Computed values

Task: estimate the HSE06 result for BaSrMgB2S6 (Cm).
Answer: theoretical minimum direct band gap 2.682 eV

Q: What does SOGGA give for Ti2Ag3 (C2/m)?
A: The DOS within ~0.2 eV of EF is 0.967 states/eV per atom, the spin polarization near the Fermi level is 23.02 % and the maximum atom-resolved spin moment is 0.755 μ_B.

Q: What does PET-OMat-S (machine-learned potential) give for ScAg5 (P4/mmm)?
A: The enthalpy of formation is -0.11 eV/atom.

Task: estimate the MACE-MPA-0 (machine-learned potential) result for V2MoCr (Fm-3m) (+1.5% [110] uniaxial strain) (remark: without LO-TO splitting).
Answer: highest-frequency Γ mode without LO–TO splitting 263 cm⁻¹